DFT results

crystal & space group & case & functional & result \\
\hline
α-TiCl3 & - & - & rev-vdW-DF2 & density of electronic states g(E) within roughly 0.4 eV on either side of the Fermi level 0.636 states/eV per atom; spin polarization around the Fermi energy 88.69 %; highest spin magnetic moment among all atomic sites 0.834 Bohr magnetons \\
A15 Nb3Ga & - & - & MS2 & density of electronic states g(E) within roughly 0.4 eV on either side of the Fermi level 1.238 states/eV per atom \\
In2Ga4PSb5 & Pm & Te replacing Sb (TeSb) (site 2 of 5), 1 of 10 replaced & LDA & density of electronic states g(E) within roughly 0.4 eV on either side of the Fermi level 0.131 states/eV per atom \\
TaNbC2 & R-3m & - & r2SCAN+rVV10 & density of electronic states g(E) within roughly 0.4 eV on either side of the Fermi level 0.319 states/eV per atom \\
Co4NiSi10 & C2/m & - & vdW-DF-cx & density of electronic states g(E) within roughly 0.4 eV on either side of the Fermi level 0.291 states/eV per atom \\
Pd2Si & Pnma & neutral Pd-on-Si antisite, 24-atom cell & LAK & density of electronic states g(E) within roughly 0.4 eV on either side of the Fermi level 0.277 states/eV per atom \\
Cu7Ni5Al4 & P-43m & - & LDA & density of electronic states g(E) within roughly 0.4 eV on either side of the Fermi level 0.434 states/eV per atom \\
Mg2Pb & P-3m1 & neutral Mg-on-Pb antisite, 27-atom cell & PBEsol & density of electronic states g(E) within roughly 0.4 eV on either side of the Fermi level 0.416 states/eV per atom \\